Calculated properties

According to WC+SOC, ordered IrGa₀.₇₅Al₀.₂₅ (P4/mmm, no. 123) has a N(E) within ~0.2 eV of E_F of 0.364 states/eV per atom.

According to HSE06, CdZn₃Hg₂S₅Se (Cm, no. 8) (lattice fixed to that of MgZn₃Hg₂S₅Se) has a calculated energy gap of 1.45 eV.